Simulation summary

We ran DFT (PBEsol) on Mg<sub>4</sub>S<sub>4</sub>SeTeZn<sub>2</sub> [#8] (+4.5% shear strain between [001] and [010]) and found that its strain energy per atom is 2.340 meV/atom and its stress in shear is 0.710 GPa.
When Pb<sub>5</sub>S<sub>5</sub>SeSn [#156] (+2.4% biaxial strain in the (0001) plane) is calculated with DFT (PBEsol), the strain energy per atom is 7.150 meV/atom and the mean in-plane stress (negative in compression) is 1.822 GPa.
We ran DFT (PBEsol) on CoGeV [#194] (-2.4% biaxial strain in the (0001) plane) and found that its strain energy per atom is 20.05 meV/atom and its mean in-plane stress (negative in compression) is -11.08 GPa.
When C<sub>3</sub>Si<sub>2</sub>Ta [#156] (+1% uniaxial strain along [0001]) is calculated with MACE-MPA-0 (machine-learned potential), the strain energy per atom is 1.166 meV/atom and the σ (uniaxial, tension positive) is 3.204 GPa.
We ran SevenNet-l3i5+D3(BJ) (machine-learned potential) on CdCN2 [R-3m] (+1.6% biaxial strain in the (11-20) plane) and found that its strain energy per atom is 3.336 meV/atom and its mean in-plane stress (negative in compression) is 2.495 GPa.
We ran DFT-LDA on MoTe2 [P-6m2] (+3% biaxial strain in the (0001) plane, other dimensions held) and found that its strain energy per atom is 20.92 meV/atom and its mean in-plane stress (negative in compression) is 4.037 GPa.
When Ge<sub>3</sub>Sn [#160] (+1.5% biaxial strain in the (0001) plane, other dimensions held) is calculated with PET-OMAD-S (machine-learned potential), the strain energy per atom is 4.548 meV/atom and the mean in-plane stress (negative in compression) is 1.850 GPa.
When scheelite-type O<sub>4</sub>VY (+2% uniaxial strain along [001]) is calculated with DFT (PBEsol), the strain energy per atom is 2.266 meV/atom and the σ (uniaxial, tension positive) is 3.083 GPa.
When AuInTe2 [P1] (-0.8% biaxial strain in the (001) plane) is calculated with DFT (PBEsol), the strain energy per atom is 0.776 meV/atom and the mean in-plane stress (negative in compression) is -0.514 GPa.
When K2FeGeTe4 [I-42m] (+0.5% uniaxial strain along [001]) is calculated with SevenNet-l3i5+D3(BJ) (machine-learned potential), the strain energy per atom is 0.082 meV/atom and the σ (uniaxial, tension positive) is 0.174 GPa.
We ran r²SCAN+D3(BJ) on Al4Se3S3 [Cm] (-0.5% uniaxial strain along [001]) and found that its strain energy per atom is 0.179 meV/atom and its σ (uniaxial, tension positive) is -0.547 GPa.
When In<sub>2</sub>MgSe<sub>4</sub> [#121] (-0.8% biaxial strain in the (110) plane) is calculated with DFT (PBEsol), the strain energy per atom is 0.757 meV/atom and the mean in-plane stress (negative in compression) is -0.554 GPa.
We ran hybrid DFT (HSE06) on Br<sub>6</sub>CsW [#166] (+1.5% biaxial strain in the (0001) plane) and found that its strain energy per atom is 0.518 meV/atom and its mean in-plane stress (negative in compression) is 0.108 GPa.
When In3Al3Sb2As4 [P3m1] (-3% biaxial strain in the (11-20) plane) is calculated with SG4, the strain energy per atom is 17.31 meV/atom and the mean in-plane stress (negative in compression) is -3.360 GPa.
When K2TlTaSe4 [I-42m] (-3.6% biaxial strain in the (001) plane) is calculated with PET-OMat-S (machine-learned potential), the strain energy per atom is 10.31 meV/atom and the mean in-plane stress (negative in compression) is -1.460 GPa.
When β-HgS (+1.2% shear strain between [110] and [001]) is calculated with Stillinger-Weber (force field), the strain energy per atom is 0.336 meV/atom and the stress in shear is 0.346 GPa.